Within transition-state theory on rev-vdW-DF2//r2SCAN+rVV10 (no better than guessing on published processes), the initial uptake of dichlorobis(cyclopentadienyl)hafnium after the inhibitor butanethiol (100 Pa; a layer with a one-molecule gap in each cell wherever it stays) on pair of bare Cu(111) and, as its reference, amorphous SiO2 with 4.1 OH/nm² (partial pressure of the precursor: 10 Pa) (remark: this method missed its lab check on sticking probabilities; first steps on ideal surfaces, not a film's selectivity; one patch of a glass that a learned potential made; the limits are for a further step that takes 1 s or no time; the reference surface relaxed to a lower form; the slab has a lower form; this approach missed its lab check on selectivity; uptake on Cu(111) is rough; uptake on SiO2 may be too low) is found to have a minimum log10 ratio of the uptake rate on Cu(111) to that on SiO2 at 150 °C of -27.5, a minimum log10 ratio of the uptake rate on Cu(111) to that on SiO2 at 250 °C of -24.2, an upper limit of log10 of the uptake rate on Cu(111) over that on SiO2 at 150 °C of -24.9 and an upper limit of log10 of the uptake rate on Cu(111) over that on SiO2 at 250 °C of -19.8.